DFT (PBE) gives Sb$_{2}$AlAs$_{3}$ [P3m1] a volume of 32.5 Å³/atom.
DFT (PBE) predicts that BaMgTe$_{4}$ [P2$_{1}$/c] has a directionally averaged hole effective mass (harmonic mean) of 0.430 m_0, a G$_{VRH}$ of 9.95 GPa and a Hill-averaged Young's modulus of 26.69 GPa.
DFT (PBE) gives rhombohedral BaTiO3 [R3m] (-0.8% biaxial strain in the (0001) plane) a total energy per atom referenced to zero strain of 1.687 meV atom⁻¹ and an average in-plane stress (tensile positive) of -2.357 GPa.
DFT (PBE) gives Mn$_{3}$Co$_{3}$AsP$_{2}$ [P$\bar{6}$2m] ([1$\bar{1}$00], [11$\bar{2}$0] shear strain component = +4.5%) a density of states at the Fermi level of 0.479 states/eV per atom, a spin polarization P close to the Fermi level of -44.25 %, a largest atomic spin magnetic moment of 2.893 μ_B, a total energy per atom referenced to zero strain of 6.660 meV atom⁻¹ and a shear stress of 3.988 GPa.